Computed values

An O atom (of a hydroxyl; neighbours Ga at 1.86 Å (which has 4 O), Ga at 1.90 Å (4 O); H at 1.033 Å; 1.03 Å from the defect) at interstitial H (charge +1; as a hydroxyl; nearest metals Ga at 2.3 Å, Ga at 2.3 Å, Zn at 2.5 Å, In at 2.9 Å and In at 3.0 Å) in amorphous InGaZnO4 of low density (5.53 g/cm³) (1 eV broadening, energy scale calibrated to ZnO's measured peak) was studied in r²SCAN with a full core hole (remark: such values missed their lab check; a learned potential made the glass; includes a lasting rearrangement of the glass), where its leading-edge position of the O K-edge XAS at σ_abs = 0.25 Mb equals 534.02 eV, its centroid energy of the O K-edge absorption spectrum between 528 and 548 eV equals 539.74 eV and its X-ray energy at which the O K-edge absorption has its only peak equals 540.3 eV.